Simulation summary

crystal  space group  case  theory  remark  substitution energy [eV]
L12 TiAl3  Pm-3m  Nb substituting for Ti, 1 in 8  DFT (PBEsol)  -  0.43
Ag3NO3Se  R3c  Sb_{Se}, sublattice concentration 1/4  DFT (LDA)  doubtful: it includes the strain energy of another functional's geometry  -0.80
Al6Cu2NiPt  P3m1  Si_{Al} (site 6 of 6), sublattice concentration 1/24  hybrid DFT (HSE06)  -  0.94
C2Hf4InZn  P-6m2  Cd_{In}, sublattice concentration 1/4  SevenNet-0 (machine-learned potential)  -  0.46
chalcopyrite As2SiZn  I-42d  In_{Zn}, sublattice concentration 1/8  DFT (PBEsol)  -  1.13
BaCuGe3  I4mm  K_{Ba}, sublattice concentration 1/5  DFT (r2SCAN)  doubtful  1.52
4H-Ge  -  Pd_{Ge} (site 2 of 2), sublattice concentration 1/32  SevenNet-l3i5 (machine-learned potential)  -  0.65
O7WY3  C222_1  Se_{O} (site 2 of 5), sublattice concentration 1/28  DFT (r2SCAN)  -  5.47
Pt3Ni2CuAl9  P3m1  Au substituting for Pt (site 1 of 3), 1 in 9  hybrid DFT (HSE06)  -  1.82
Al6Rh5Ru  Immm  Sn_{Al} (next to 6 Rh and 2 Ru), sublattice concentration 1/12  vdW-DF3-opt1  doubtful: it includes the strain energy of another functional's geometry  1.97
hexagonal LiO  -  Br_{Li} (site 2 of 2), sublattice concentration 1/16  hybrid DFT (HSE06)  doubtful: it includes the strain energy of another functional's geometry  6.17
Cl6K4Mn  Im-3m  S_{Cl}, sublattice concentration 1/18  r²SCAN+rVV10  -  2.51
MgZn2Te3  P21  Cd substituting for Zn (site 1 of 2), 1 in 8  DFT (PBEsol)  -  0.07
hexagonal InNi3  -  Bi_{Ni}, sublattice concentration 1/18  MACE-MPA-0 (machine-learned potential)  -  1.43
Hf3SSe9Zr2  P3m1  Sb_{Se} (site 1 of 9), sublattice concentration 1/36  rVV10  -  2.33
CaIrO3-type GeMgO3  -  Sr_{Mg}, sublattice concentration 1/6  hybrid DFT (HSE06)  -  0.87